First-principles data

| crystal | case | method | remark | result |
|---|---|---|---|---|
| Lu–Re pair (neutral atoms, isolated) | energetically lowest electronic state obtained | scalar-relativistic r2SCAN | - | HOMO energy at 1.5 Å -3.41 eV; HOMO energy at 1.6 Å -3.13 eV; HOMO energy at 1.8 Å -3.64 eV; HOMO energy at 2 Å -3.70 eV; HOMO energy at 2.2 Å -3.81 eV |
| GaN(10-10) with NH2 and H coadsorbed one per site on all first-layer Ga and N atoms respectively | band of the wag of NH2 bonded to Ga (4 modes per cell) at the reacting site before the step N-H* + HfCl4 → N-HfCl3* + HCl, lateral cell size 1.0 nm² | DFT (PBEsol) | not checked against measurements; rough, from few k-points | infrared band strength per cell, summed over the two in-plane axes 400 km/mol |
| pristine tungsten (110) substrate | Cl atom (bonded to Si, and to W of the surface) of intact adsorbed SiH2Cl2, at a coverage of 0.88/nm² | PBEsol ΔSCF on r2SCAN+rVV10 geometries | not checked against measurements; at best metastable, as a reacted form is lower | BE(Cl 2p3/2) + Φ(adsorbate-free surface) − BE(Cl 2p3/2, Cl bonded to Si in SiH2Cl2 gas) -2.59 eV |
| 4H-silicon carbide | C-site Cl complexed with Si-site Ga, polytype 4H, total charge Q = 0, local symmetry Cs | HSE06 at r2SCAN's lattice | - | average distance between the defect Cl and its 2 neighbouring Si atoms in a supercell of 96 lattice sites sampled at a single k-point 2.226 Å |
| ZnF2(110) with one added ZnF2 unit | ligand transfer F* + AlCl(CH3)2 → CH3* + AlFCl(CH3), which hands CH3 to the added Zn atom (originally bonded to 5 F), 1.65 nm² cell | r2SCAN+rVV10 | not checked against measurements; a surface atom is also pulled from its site | energy change of reaction, separated reactants to products after desorption -0.60 eV; energy change from the separated reactants to the products as adsorbed, desorption not included -2.76 eV; desorption energy of the volatile product 2.17 eV |
| amorphous indium gallium zinc oxide with an atomic ratio of In:Ga:Zn = 3:1:1 | O atom (bonded to 3 In at 2.05 to 2.28 Å), quenched structure 5, no defects | LAK on r2SCAN geometries | such values missed their lab check; a learned potential made the glass | NQCC C_Q for ¹⁷O 3.03 MHz |
| Si3Ge (P-4m2) with P on 1.04% of the Si sites (3.8×10²⁰ cm⁻³) | ordered alloy, periodic array of neutral dopants, site beside 4 Si, at the undoped r2SCAN lattice, site symmetry -42m, no spin-orbit coupling | HSE06 on r2SCAN geometries | not checked against measurements; another form is close in energy, and other methods may prefer it; the sampled k-points may miss some valleys | Fermi energy EF above the conduction-band minimum (CBM) 0.300 eV |
| MgZnO2:Ga (space group Pmc2₁) with Ga substituting 6.25% of Zn, [Ga_Zn] = 1.3×10²¹ cm⁻³ | atomically ordered alloy, neutral dopants on a regular lattice, r2SCAN cell of the dopant-free crystal, SOC off | TASK on r2SCAN geometries | the same calculation in HSE06 missed its lab check | m*_opt along a (rigid-band model of the undoped host at the same electron density) 0.502 m_0; rigid-band optical effective mass of the undoped host along the b axis at the same electron density 0.531 m_0; conductivity effective mass along c (pristine host, rigid-band model, same electron density) 0.513 m_0 |